We ran r2SCAN+rVV10 on monoclinic Li2Tl2Se3S [C2] and found that its field gradient Vzz (S) is -12.3 ×10²¹ V/m², its field gradient's asymmetry (S) is 0.72, its quadrupole coupling size (S) is 20.7 MHz and its highest NQR line (S) is 11.2 MHz.
We ran r2SCAN+rVV10 on monoclinic yttrium tin selenide (Y5SnSe5) [C2/m] and found that its bulk modulus is 62 GPa.